Ni$_{6}$Er$_{3}$As$_{2}$P$_{4}$ (space group #71) | DFT (PBE) | atomic volume: 14.6 A^3/atom
ScInO3 (space group R32) | RPBE | atomic volume: 13.0 A^3/atom